Simulation summary

Crystal  System  Functional  Remark  Result
amorphous SiO2 with 4.1 OH per nm²  MoCl5 adsorbed on a full inhibitor layer of pivalic acid (bound by tBuCOOH + OH* → C5H9O2* + H2O; 2.8 per nm²), less one molecule per cell,, 1.45 nm² cell  rev-vdW-DF2//r2SCAN+rVV10  not checked against measurements; one patch of a glass that a learned potential made; the slab has a lower form  molecular adsorption energy (negative if bound) -0.87 eV
aqueous cleavage of the Si-O bond of Si(CH3)3-OSi(OH)3 (a cluster model of a silylated oxide or low-k film) by H3PO4  3 more waters included explicitly, 1 mol dm⁻³ etchant, proceeds directly with no adduct  ωB97M-V/C-PCM//B3LYP-D4  this method missed its lab check  Gibbs energy barrier at 25 °C (largest rise from the reactants or any minimum reached first) 108.1 kJ/mol; log10 of the Eyring rate per bond in s⁻¹ (25 °C, 1 mol/L of etchant) -6.1